Si(111), with one H on each top Si atom, then modified (H replaced by F: 5.2 per nm²), recoil ejection of SiF from the surface, kick along the outward normal to the group SiF as a whole, which has 3 Si-Si bonds to the surface and whose Si lies 1.62 Å below the highest atom, 1.15 nm² cell at 0 K by r2SCAN (remark: Bader's method divides the host's own bonds unreliably) -> atoms-in-molecules (AIM) charge on the kicked Si before the impulse 0.67 e, average net atomic charge (Bader) per Si atom bonded to it before the recoil is applied 0.03 e